At the isotropic Eliashberg theory in r2SCAN level, ScAu2 (space group I4/mmm) shows an isotropic Eliashberg T_c (r2SCAN) of 0.0 K.

According to HSE06, SiB2O5 (space group R32) has a calculated band gap E_g of 7.78 eV.

According to PBEsol, RbKSiO3 (space group P21) has a mass density of 3.35 g/cc.

According to r2SCAN, Mg3CuIn2 (space group P4/mmm) has a formation enthalpy of -0.10 eV atom⁻¹.

At the r2SCAN, for the best-conducting or the mean polarisation level, CaZn3Ga2 (space group P6/mmm) shows an energy ħω_pl of the lowest plasma resonance (highest-conductivity or mean polarisation) of 12.50 eV.

At the r2SCAN level, TbFe2B2 (space group I4/mmm) shows a mass density of 8.09 g/cc, a ΔE vs. competing phases of 37 meV/atom and a density of states at the Fermi level of 0.34 per eV per atom.

According to r2SCAN+rVV10, Rb4Hg3Sn3F18 (space group C2/m) has a formation enthalpy of -2.65 eV atom⁻¹.

At the r2SCAN, of the electrons alone, at long wavelengths level, K8Cr4UO18(NO3)2 (space group P-1) shows a refractive index of 1.662 and a double refraction of 0.117.

At the anisotropic Eliashberg theory in PBEsol level, Zr6CO2 (space group P-31m) shows a superconducting critical temperature T_c (anisotropic Migdal–Eliashberg) of 13.3 K.

According to r2SCAN, MgHgCd2 (space group I4/mmm) has a mean atomic volume of 21.5 Å^3/atom.

At the r2SCAN+rVV10 level, Na2Ge3P3 (space group C2/m) shows a mean atomic volume of 22.2 Å^3/atom.

At the r2SCAN level, Zn3WN4 (space group Pmn21) shows a mean atomic volume of 12.2 Å^3/atom.